Calculated properties

two-step (AB) thermal ALD of Pt on single-crystal Pt(111), A = PtF6, B = (CH3)2NNH2, doses: 10 Pa for 2 s then 100 Pa for 10 s, with 5 s purges | a mean-field microkinetic model on rev-vdW-DF2 (worse than guessing on published processes) (remark: this model missed its lab check; etching, with solid C favoured; that may be false, as this functional puts deposition too far uphill) | net Pt deposition per ALD cycle at 400 °C -1.7 atoms/nm²
InN (indium nitride) in P6_3mc, No. 186, hexagonal wurtzite, tensile loading parallel to [2-1-10], cell otherwise free to deform | RPBE | true stress at 15% tensile strain 16.1 GPa | true stress at 17.5% tensile strain 17.6 GPa | true stress at 20% tensile strain 18.6 GPa | true stress at 22.5% tensile strain 18.9 GPa | true stress at 23.8% tensile strain 18.8 GPa
α-cristobalite SiO2(101) with 4.9 single silanols per nm², C atom (in C8H14HfNO; bonded to H, 2 C and Hf; one of 5 alike) of the adsorbed product of the step O-Hf(C5H5)(NMe2)2* + MeOH → O-Hf(C5H5)(NMe2)(OMe)* + HNMe2 (earlier: HfCp(NMe2)3 binds at O-H and loses NMe2 as HNMe2), coverage 0.61 per nm² | PBEsol ΔSCF on r2SCAN+rVV10 geometries (remark: not checked against measurements; the product may have lower forms) | shift in carbon 1s binding energy from that of carbon bonded to H, 2 C and Hf in gaseous cyclopentadienyltris(dimethylamido)hafnium 0.30 eV
iridium interstitial in amorphous AlN, net charge +1, Fermi energy at midgap, cell average over ground-state sites | DD-PBE0 on r2SCAN geometries (remark: not checked against measurements; a learned potential made the glass; the glass settled further in some cells) | E_sol (ref. free Ir atom) -4.03 eV
cubic yttrium oxide in Ia-3, No. 206, aluminum substitutional on yttrium neighboring an aluminum substitutional on yttrium (Al_Y–Al_Y), charge +1, spin 1/2, on the Y site with 6 O at a mean 2.28 Å and the Y site with 6 O at a mean 2.28 Å, about C1 symmetry, nucleus: Y with 6 O at 2.22 to 2.38 Å, 4.68 Å from the atom with the most spin | DD-PBE0 on HSE06 geometries (remark: a lower, rearranged state exists; the isotropic part lacks core polarization) | A_iso(⁸⁹Y) -1.85 MHz | ⁸⁹Y dipolar hyperfine coupling constant T (A∥ = A_iso + 2T) -0.79 MHz
hexagonal La2O3 in P-3m1, Mn on La's site, charge -1, spin 5/2, about C3v symmetry, nucleus: O with 5 La at 2.43 to 2.81 Å, 3.4 Å from the atom with the most spin, mean of 3 alike | HSE06 | smallest-magnitude principal value of the ¹⁷O hyperfine tensor -0.34 MHz | intermediate-magnitude principal value of the ¹⁷O hyperfine tensor -0.38 MHz | oxygen-17 hyperfine interaction tensor eigenvalue farthest from zero -1.81 MHz | A_iso^core(¹⁷O) 0.22 MHz
Hf0.5Zr0.5O2:Ba (Pca2₁, 3.12% cation-site substitution, 1.56% of O sites vacant for charge balance), polar-phase (001) in-plane lattice, ε∥ = -3%, this phase in its lowest-energy epitaxial orientation, single quasirandom Zr16Hf15BaO63 supercell | r2SCAN+rVV10 | effective number of nearest neighbors of Ba 6.9 | average first-shell bond length of Ba 2.597 Å | effective number of nearest neighbors of Hf 6.7 | average first-shell bond length of Hf 2.121 Å | effective number of nearest neighbors of Zr 6.6 | average first-shell bond length of Zr 2.136 Å
bare Ir(111), reaction RuO4 → RuO3* + O* (dissociative adsorption), 1.02 nm² cell | rev-vdW-DF2//r2SCAN+rVV10 (remark: not checked against measurements) | reactant adsorption energy (negative if bound) -2.80 eV | E(product) − E(separated reactants) -2.78 eV | product energy referenced to the separated reactants, at the energetically preferred site found -3.31 eV
clean Ru(0001), Cl atom (bonded to Si) of intact adsorbed SiMeCl3, areal coverage of 0.99 per square nanometer | PBEsol ΔSCF on r2SCAN+rVV10 geometries (remark: its lab check passed, but had no case like this; at best metastable, as a reacted form is lower; the hole is probably overscreened in this small cell; a charge-transfer final state, so the main line may lie higher) | EB(Cl 2p3/2) (EF = 0, calibrated to one experimental line) 200.49 eV
Cl-covered Ge(001)-2×1, reaction GeCl2(g) + Cl* → GeCl3* (insertion in a surface bond) at a surface Ge atom, 2.56 nm² cell | r2SCAN+rVV10 | Ge-Ge bond length of the newly formed bond in the product 2.44 Å | interatomic distance of the newly created Ge-Cl bond in the reaction product 2.17 Å
clean Cu(110), ordered monolayer of the thiol C10H5F17S (R-SH → RS* + ½ H2, R = 1H,1H,2H,2H-perfluorodecyl), 2.79 × 10¹⁴ molecules/cm², 1 per cell | rev-vdW-DF2 (remark: this kind of calculation missed its lab check; without the metal adatoms that real thiolates bind; such changes were mostly too negative; a thicker slab binds a little more weakly) | work function shift relative to the uncoated surface 0.25 eV
bare α-Al2O3(0001), reaction Ta(NtBu)(NEt2)3 → Ta(NtBu)(NEt2)2* + NEt2* (dissociative adsorption), 1.37 nm² supercell | r2SCAN+rVV10 | Ta–O interatomic distance for the new bond in the product structure 2.08 Å | N–Al interatomic distance for the new bond in the product structure 1.83 Å